First-principles data

## tetragonal In<sub>2</sub>MgPo<sub>4</sub> (No. 121), (101)-oriented surface, 11.4 Å film
HSE results
computed bandgap: 1.14 eV

## I<sub>3</sub>InMn, (110) surface slab, about 8 Å thick (on the ordered crystal's own axes), with Br for the outermost I
r²SCAN results
computed bandgap: 2.07 eV

## Au2Cu3InSn6 (R-3)
r2SCAN+SOC results
computed bandgap: 0.00 eV

## orthorhombic Al<sub>3</sub>As<sub>5</sub>B<sub>2</sub> (No. 44), (100)-oriented surface, 3.7 Å film
GAM results
computed bandgap: 1.56 eV

## tetragonal Si<sub>4</sub>TiZr<sub>5</sub> (No. 83)
GGA-PBEsol results
computed bandgap: 0.00 eV

## monoclinic S<sub>4</sub>Se<sub>2</sub>Sn<sub>2</sub>V (No. 12)
LDA results
remark: doubtful: the cells may differ in a second way, such as a distortion that only some of them made, so their differences needn't come from the stated change
computed bandgap: 0.00 eV

## cubic La<sub>3</sub>N<sub>4</sub>Y (No. 221)
LDA results
computed bandgap: 0.00 eV

## cubic Rh<sub>4</sub>Sc<sub>3</sub>Te<sub>4</sub>Y (No. 215)
GGA-PBEsol results
computed bandgap: 0.48 eV